At the PET-OMAD-S+D3(BJ) (machine-learned potential) level, Zn3BeS2Te2 (space group Pm) shows a cell volume per atom of 21.3 Å^3/atom.

According to PBEsol, a neutral silicon antisite on the cobalt site (12-fold site) in Co₆ZrSi₄ (space group P-6m2) (33 atoms per supercell, pure elements as reference) has a formation energy of 0.95 eV.

At the r2SCAN level, platinum on the palladium site in Ca₂PdCuP₂ (space group P-6m2) (1/4 substitution) (remark: doubtful) shows a density of states within about 0.4 eV of the Fermi energy of 0.251 states/eV per atom.

At the PBEsol level, europium on the strontium site in Sr₂MgRhO₆ (space group R-3) (1/6 substitution) (remark: not the ground state; doubtful) shows a ΔE_sub of -1.53 eV.

According to r2SCAN+D3(BJ), W₄S₄Te₃Se (space group Cm) (remark: doubtful: the gap is so narrow that the bands may be inverted) has an electron effective mass m* of 0.40 m₀.

At the r2SCAN level, the (010) surface of Pb4S3Se (space group P21/m) (8.4 Å film) shows an IP of 4.78 eV.

At the HSE06 level, Ga₄Al₂PSb₃As₂ (space group P1) shows a cell volume per atom of 25.3 Å^3/atom.

According to HSE06, a neutral iron-site vacancy in Fe₂Co₅Si (space group Pbam) (supercell of 32 atoms) has a density of states within about 0.4 eV of the Fermi energy of 0.276 states/eV per atom, a degree of spin polarisation around EF of -14.49 %, a net spin magnetic moment per cell of 55.54 μ_B and a highest spin moment of any atom of 3.291 μ_B.

At the r2SCAN level, Cd₃Pb₅Sn₂Se₄Te₆ (space group C2) shows an average distance between Pb and its 6 nearest neighbours of 3.170 Å and an average distance between Cd and its 6 nearest neighbours of 3.075 Å.

According to PBEsol, AgIn₂SbTe₂ (space group I-4m2) has a G_Hill of 15.97 GPa, a polycrystalline Young's modulus (Hill) of 42.70 GPa, an elastic constant C11 of 69.44 GPa, an elastic constant C12 of 24.98 GPa, an elastic constant C13 of 36.99 GPa and an elastic constant C33 of 56.76 GPa.

According to HSE03, a (0001)-oriented LaBiO₃ surface (space group R-3) (9.9 Å thick) has a calculated direct band gap of 1.801 eV.

At the r2SCAN level, a neutral selenium-site vacancy (next to 3 Cd and 1 Hg) in Cd₅HgS₃Se₃ (space group P3m1) (48 atoms per supercell, pure elements as reference) shows a formation energy of 1.97 eV.